## MgCd2Se3 [Imm2, No. 44]
DD-r2SCANH with spin-orbit coupling results
excess of the least direct gap over the band gap by DD-r2SCANH: 0.00 eV